{"compound": "reaction Al(N(CH3)2)3* → Al(N(CH3)2)2* + N(CH3)2* on Al-terminated RuAl(100)", "method": "harmonic transition-state theory on r2SCAN+rVV10//rev-vdW-DF2", "remark": "the same calculation in rev-vdW-DF2 missed its lab check on barriers", "log10(k_f/s⁻¹) at 200 °C": 3.7, "log10(k_f/s⁻¹) at 300 °C": 5.4, "log10(k_f/s⁻¹) at 400 °C": 6.6, "log10 of the reverse reaction rate per site in s⁻¹ at unit coverages and 300 °C": 9.7, "log10 of the reactive sticking coefficient at 300 °C": 0.0}
{"compound": "reaction Ru(cymene)(tmm)* → Ru(cyclo[C(CH(CH3)2)CHCHC(CH2)CHCH])(tmm)* + H* on Ru(0001)", "system": "cymene: p-cymene, tmm: trimethylenemethane", "method": "harmonic transition-state theory on optB88-vdW//rev-vdW-DF2", "remark": "the same calculation in rev-vdW-DF2 missed its lab check on barriers", "log10(k_f/s⁻¹) at 200 °C": 9.8, "log10(k_f/s⁻¹) at 300 °C": 10.4, "log10(k_f/s⁻¹) at 400 °C": 10.8, "log10 of the reverse reaction rate per site in s⁻¹ at unit coverages and 300 °C": -16.7, "log10 of the reactive sticking coefficient at 300 °C": 0.0}
{"compound": "the reaction CH3C(CH2)OH* → CH3C(CH)OH* + H* on Ni(111)", "method": "harmonic transition-state theory on r2SCAN+rVV10//rev-vdW-DF2", "remark": "the same calculation in rev-vdW-DF2 missed its lab check on barriers", "log10(k_f/s⁻¹) at 200 °C": 9.5, "log10(k_f/s⁻¹) at 300 °C": 10.1, "log10(k_f/s⁻¹) at 400 °C": 10.5, "log10 of the reverse reaction rate per site in s⁻¹ at unit coverages and 300 °C": 7.7, "log10 of the reactive sticking coefficient at 300 °C": 0.0}
{"compound": "reaction Rh(CO)* → Rh* + CO* on Rh(111) precovered with 9.9 AlCl per nm²", "system": "in-plane cell area 1.01 nm²", "method": "harmonic transition-state theory on rev-vdW-DF2", "remark": "this method missed its lab check on clean surfaces' barriers; the surface itself rearranges; the layer rearranges into a higher form than its reference, and a lower one may exist", "log10(k_f/s⁻¹) at 200 °C": 1.8, "log10(k_f/s⁻¹) at 300 °C": 4.1, "log10(k_f/s⁻¹) at 400 °C": 5.6}
{"compound": "reaction Mo((CH3)3CN)2(N(CH3)2)2* → Mo((CH3)3CN)2(CH3NCH2)(N(CH3)2)* + H* on Mo(110) precovered with 9.1 H per nm²", "system": "in-plane cell area 1.75 nm²", "method": "harmonic transition-state theory on RPBE//rev-vdW-DF2", "remark": "may be too fast, as any rise to the separated fragments isn't counted; the reactant is unbound in this method, so this means little", "log10(k_f/s⁻¹) at 200 °C": 9.4, "log10(k_f/s⁻¹) at 300 °C": 10.1, "log10(k_f/s⁻¹) at 400 °C": 10.5}
{"compound": "the reaction cyclo[CCH2CH2CHCH(O)CH2CH2CH]* + O* → cyclo[CCCH2CH2CH(O)CHCH2CH2]* + OH* on Ir(211)", "method": "harmonic transition-state theory on RPBE//rev-vdW-DF2", "log10 of the forward rate coefficient in s⁻¹ per surface site at 200 °C, for unit coverages of the reactants": -5.6, "log10 of the forward rate coefficient in s⁻¹ per surface site at 300 °C, for unit coverages of the reactants": -2.4, "log10 of the forward rate coefficient in s⁻¹ per surface site at 400 °C, for unit coverages of the reactants": -0.1, "log10 of the reverse reaction rate per site in s⁻¹ at unit coverages and 300 °C": -3.5}
{"compound": "the reaction NHNH* → 2 NH* on W(110)", "method": "harmonic transition-state theory on RPBE//rev-vdW-DF2", "log10(k_f/s⁻¹) at 200 °C": 12.0, "log10(k_f/s⁻¹) at 300 °C": 12.2, "log10(k_f/s⁻¹) at 400 °C": 12.4, "log10 of the reverse reaction rate per site in s⁻¹ at unit coverages and 300 °C": -10.6, "log10 of the reactive sticking coefficient at 300 °C": 0.0}
{"compound": "elementary step IrH(PF3)4* + H* → Ir(PF3)4* + H2* on Al/Ir-terminated IrAl(110)", "method": "harmonic transition-state theory on RPBE//rev-vdW-DF2", "remark": "only an estimate, as no saddle converged", "log10 of the forward rate coefficient in s⁻¹ per surface site at 200 °C, for unit coverages of the reactants": -17.0, "log10 of the forward rate coefficient in s⁻¹ per surface site at 300 °C, for unit coverages of the reactants": -12.0, "log10 of the forward rate coefficient in s⁻¹ per surface site at 400 °C, for unit coverages of the reactants": -8.6, "log10 of the reverse reaction rate per site in s⁻¹ at unit coverages and 300 °C": -2.9}
{"compound": "the reaction CH3CH2CH2* → CH3CH2CH* + H* on Al-terminated Al3Ti(110)", "method": "harmonic transition-state theory on optB88-vdW//rev-vdW-DF2", "remark": "the same calculation in rev-vdW-DF2 missed its lab check on barriers", "log10(k_f/s⁻¹) at 200 °C": 2.5, "log10(k_f/s⁻¹) at 300 °C": 4.3, "log10(k_f/s⁻¹) at 400 °C": 5.5, "log10 of the reverse reaction rate per site in s⁻¹ at unit coverages and 300 °C": 5.7}
{"compound": "CH3CH* → CH2CH* + H* on the Si-terminated TaSi2(10-12) surface", "method": "harmonic transition-state theory on RPBE//rev-vdW-DF2", "log10(k_f/s⁻¹) at 200 °C": 5.2, "log10(k_f/s⁻¹) at 300 °C": 6.5, "log10(k_f/s⁻¹) at 400 °C": 7.4, "log10 of the reverse reaction rate per site in s⁻¹ at unit coverages and 300 °C": 7.4}
{"compound": "reaction Al(CH3)Br* → AlBr* + CH3* on Al-terminated γ-TiAl(110)", "method": "harmonic transition-state theory on RPBE//rev-vdW-DF2", "log10(k_f/s⁻¹) at 200 °C": 7.7, "log10(k_f/s⁻¹) at 300 °C": 8.5, "log10(k_f/s⁻¹) at 400 °C": 9.0, "log10 of the reverse reaction rate per site in s⁻¹ at unit coverages and 300 °C": 10.4}
{"compound": "the reaction Ni(tmeda)Cl2* + AlI3* → Ni(tmeda)Cl* + AlClI3* on Al/Ni-terminated NiAl(110)", "system": "tmeda: tetramethylethylenediamine", "method": "harmonic transition-state theory on optB88-vdW//rev-vdW-DF2", "remark": "the same calculation in rev-vdW-DF2 missed its lab check on barriers; the saddle is mainly another motion than the bond's breaking; further bonds break past the saddle", "log10 of the forward rate coefficient in s⁻¹ per surface site at 200 °C, for unit coverages of the reactants": 13.0, "log10 of the forward rate coefficient in s⁻¹ per surface site at 300 °C, for unit coverages of the reactants": 12.9, "log10 of the forward rate coefficient in s⁻¹ per surface site at 400 °C, for unit coverages of the reactants": 12.9}
{"compound": "Al–ligand bond scission in Al(N(CH3)2)3* giving Al(N(CH3)2)2* + N(CH3)2* on the Al/Sc termination of Al3Sc(111)", "method": "harmonic transition-state theory on rev-vdW-DF2", "remark": "this method missed its lab check on barriers", "log10(k_f/s⁻¹) at 200 °C": 7.8, "log10(k_f/s⁻¹) at 300 °C": 8.6, "log10(k_f/s⁻¹) at 400 °C": 9.3, "log10 of the reverse reaction rate per site in s⁻¹ at unit coverages and 300 °C": 7.9, "log10 of the reactive sticking coefficient at 300 °C": 0.0}
{"compound": "MoO(NH)Cl3*-to-MoO(HCl)NCl2* conversion on Mo/N-terminated beta-Mo2N(001)", "method": "harmonic transition-state theory on RPBE//rev-vdW-DF2", "remark": "no saddle was found on the path", "log10(k_f/s⁻¹) at 200 °C": 1.2, "log10(k_f/s⁻¹) at 300 °C": 3.6, "log10(k_f/s⁻¹) at 400 °C": 5.3}
{"compound": "CHNH* → CNH* + H* on the Si-terminated Mo3Si(110) surface", "method": "harmonic transition-state theory on RPBE//rev-vdW-DF2", "log10(k_f/s⁻¹) at 200 °C": 2.9, "log10(k_f/s⁻¹) at 300 °C": 4.8, "log10(k_f/s⁻¹) at 400 °C": 6.1, "log10 of the reverse reaction rate per site in s⁻¹ at unit coverages and 300 °C": 6.4}
{"compound": "formation of cyclo[C(CH3)CH2CH2CHCH]* and H* from cyclo[C(CH3)CH2CH2CH2CH]* on the Sc/Si-terminated ScSi(010) slab (bulk axes c < a < b)", "method": "harmonic transition-state theory on RPBE//rev-vdW-DF2", "remark": "the program warned about an electronic state; the reactant is unbound in this method, so this means little", "log10(k_f/s⁻¹) at 200 °C": 4.6, "log10(k_f/s⁻¹) at 300 °C": 5.9, "log10(k_f/s⁻¹) at 400 °C": 6.9}